First-principles data

## zinc-blende GaAs (F-43m), Zn on Ga's site next to a vacancy of As, charge -1, spin 1/2, about Cs symmetry, nucleus: As with 4 Ga at 2.44 to 2.49 Å, 2.49 Å from the atom with the most spin, mean of 2 alike
PBEsol on HSE06 geometries results
remark: this charge is never the stable one
⁷⁵As nuclear quadrupole coupling constant: 27.7 MHz
Voronoi atomic spin population ρ: 0.055 electrons